DFT results

bare AlN(10-10), C atom (in C4F3; bonded to F and C, and to Al of the surface) of reacted hexafluorobutadiene (split into 3 × F (on Al) and C4F3 (on Al and N)), coverage 1.08 per nm² by r2SCAN ΔSCF on r2SCAN+rVV10 geometries (remark: its lab check passed, but had no case like this; other products may be lower) -> C 1s binding energy (referenced to the vacuum level of the adsorbate-free surface, calibrated to one measured line) 290.25 eV
clean Ru(0001) surface, C atom (bonded to H and 2 C, and to Ru of the surface; one of 3 alike) of intact adsorbed ZrCp(NMe2)3, coverage 0.99 per nm² by r2SCAN ΔSCF on r2SCAN+rVV10 geometries (remark: its lab check passed, but had no case like this; partly dissociated, with a bond stretched by over 18%) -> C 1s binding energy (referenced to the Fermi level, calibrated to one measured line) 284.19 eV
(101) surface of α-cristobalite SiO2 with a single-silanol density of 4.9 nm⁻², C atom (in C10H10O3Y; bonded to H, 2 C and Y; C-C 1.40 Å, C-Y 2.64 Å) of the adsorbed product of the step O-Y(C5H5)2* + O3 → O-Y(C5H5)(C5H5O3)* (earlier: YCp3 binds at O-H and loses Cp as CpH), coverage 0.61 per nm² by PBEsol ΔSCF on r2SCAN+rVV10 geometries (remark: its lab check passed, but had no case like this; the product may have lower forms) -> C 1s binding energy (referenced to the vacuum level of the adsorbate-free surface, calibrated to one measured line) 290.27 eV
hydroxylated monoclinic HfO2(-111) surface (2.3 terminal OH/nm², 2.3 bridging OH/nm²), C atom (in a molecule with no bond to the surface; bonded to 2 H and 2 C; one of 2 alike) of intact adsorbed Ru(EtCp)2, coverage 0.76 per nm² by PBEsol ΔSCF on r2SCAN+rVV10 geometries (remark: its lab check passed, but had no case like this) -> C 1s binding energy (referenced to the vacuum level of the adsorbate-free surface, calibrated to one measured line) 290.17 eV
bare TiN(100), C atom (in C4H10Al; bonded to 3 H and C; one of 2 alike) of the adsorbed product of the step AlEt3 → AlEt2* + Et*, coverage 0.86 per nm² by r2SCAN ΔSCF on r2SCAN+rVV10 geometries (remark: its lab check passed, but had no case like this; the product may have lower forms; the hole is probably overscreened in this small cell) -> C 1s binding energy (referenced to the Fermi level, calibrated to one measured line) 285.46 eV
bare (-111) surface of monoclinic ZrO2, C atom (in CH3Cl2Si; bonded to 3 H and Si) of reacted SiMeCl3 (split into CH3Cl2Si (on O and Zr) and Cl (on Zr)), coverage 0.75 per nm² by r2SCAN ΔSCF on r2SCAN+rVV10 geometries (remark: its lab check passed, but had no case like this; other products may be lower) -> C 1s binding energy (referenced to the vacuum level of the adsorbate-free surface, calibrated to one measured line) 289.95 eV
bare Mo(110), C atom (in C8H20N2Si; bonded to 3 H and C; 3.1 Å above the adsorbate-free surface's top heavy atom; one of 2 alike) of reacted SiH2(NEt2)2 (split into C8H21N2Si (on Mo) and H (on Mo)), coverage 0.65 per nm² by r2SCAN ΔSCF on r2SCAN+rVV10 geometries (remark: its lab check passed, but had no case like this; other products may be lower) -> C 1s binding energy (referenced to the Fermi level, calibrated to one measured line) 284.67 eV
W(110), with half a layer of O in threefold hollows (2×1), C atom (in CH3; bonded to 3 H, and to 3 W of the surface) of the adsorbed product of the step AlMe3 → AlMe2* + Me*, coverage 0.88 per nm² by PBEsol ΔSCF on r2SCAN+rVV10 geometries (remark: its lab check passed, but had no case like this; the product may have lower forms) -> C 1s binding energy (referenced to the Fermi level, calibrated to one measured line) 284.02 eV
clean Cu(111) surface, C atom (bonded to 2 F, and to 2 Cu of the surface) of intact adsorbed CF2, coverage 1.14 per nm² by r2SCAN ΔSCF on r2SCAN+rVV10 geometries (remark: its lab check passed, but had no case like this) -> C 1s binding energy (referenced to the Fermi level, calibrated to one measured line) 286.33 eV
hydroxylated α-Al2O3(0001) slab carrying 15.3 bridging OH groups per square nanometer of surface, C atom (in CH3Ga; bonded to 3 H and Ga) of the adsorbed product of the step O-H* + O-GaMe2* → (O)2GaMe* + CH4 (earlier: GaMe3 binds at O-H and loses Me as CH4), coverage 0.73 per nm² by PBEsol ΔSCF on r2SCAN+rVV10 geometries (remark: its lab check passed, but had no case like this; the product may have lower forms) -> C 1s binding energy (referenced to the vacuum level of the adsorbate-free surface, calibrated to one measured line) 288.56 eV
Si(100)-(2×1) with two Cl atoms per dimer, one at each end, C atom (in CH3; bonded to 3 H, and to Si of the surface) of reacted ZnMe2 (split into CH3ClZn (with Cl from the slab, with no bond to the surface) and CH3 (on Si)), coverage 0.85 per nm² by r2SCAN ΔSCF on r2SCAN+rVV10 geometries (remark: its lab check passed, but had no case like this; other products may be lower) -> C 1s binding energy (referenced to the vacuum level of the adsorbate-free surface, calibrated to one measured line) 289.24 eV
beta-Si3N4 (0001) (clean surface), C atom (in C4H9Si; bonded to 2 H and Si, and to Si of the surface; one of 3 alike) of reacted SiMe4 (split into C4H9Si (on Si) and 3 × H (on N)), coverage 0.67 per nm² by r2SCAN ΔSCF on r2SCAN+rVV10 geometries (remark: its lab check passed, but had no case like this; the surface is metastable, as it has a lower form; other products may be lower) -> C 1s binding energy (referenced to the vacuum level of the adsorbate-free surface, calibrated to one measured line) 289.41 eV